At the QSGW level, Ag3SiF7 in Cm shows a theoretical smallest direct gap of 5.737 eV. At the r2SCAN+D4 level, Ga3AlPAs3 in Pmm2 (+1.5% biaxial strain in the (001) plane) shows an energy relative to the unstrained cell of 3.899 meV/atom and a mean in-plane stress, positive in tension of 1.866 GPa. At the DFT-HSE06 level, Ca2AlGaO5 in Cm shows a volume of 11.8 Å³ per atom. At the r2SCAN+D3(BJ) level, ZnAl2SnO6 in P-3m1 (+2.4% biaxial strain in the (0001) plane) shows a lattice constant a of 3.163 Å, a lattice constant c of 12.81 Å, a density of 4.997 g/cm³, a mean distance to the nearest neighbour of 1.895 Å, a shortest distance from Zn to its first shell of neighbours of 2.126 Å and a longest distance from Zn to its first shell of neighbours of 2.126 Å. According to DFT-PBEsol, Lu3TaN4 in Cmmm has a density of states within about 0.2 eV of the Fermi level of 0.213 states/eV per atom, a shear modulus (Hill average) of 171.9 GPa, a Young's modulus (Hill average) of 412.5 GPa, a Poisson's ratio (Hill average) of 0.199, a longitudinal speed of sound in a polycrystal of 5.910 km/s and a transverse speed of sound in a polycrystal of 3.622 km/s. According to DFT-r2SCAN, Ti2V2CN3 in Pm has a formation energy of -1.41 eV per atom. At the vdW-DF-cx level, CaAu2InS4 in I-42m shows a theoretical band gap of 0.00 eV. According to GAM, BaSrCdBr6 in Imm2 (remark: doubtful: it includes the strain energy of another functional's geometry) has a formation energy of -1.64 eV per atom. At the DFT-r2SCAN level, Rb2InLuS4 in P2/m shows a static dielectric constant of 12.4. At the DFT-r2SCAN level, Ba2Sn3O8 in C2/m (+1.5% biaxial strain in the (001) plane) shows a lowest optical phonon at the zone centre (negative if imaginary) of 95.43 cm⁻¹. At the SevenNet-0 (machine-learned potential) level, Ti2CuB2 in P4/mbm shows a formation energy of -0.62 eV per atom. According to DFT (LDA), dilithium peroxide in C2/m (under uniaxial strain of -3.6% in the [010] direction, other dimensions fixed) has an energy relative to the unstrained cell of 5.343 meV/atom and a uniaxial stress, positive in tension of -5.258 GPa.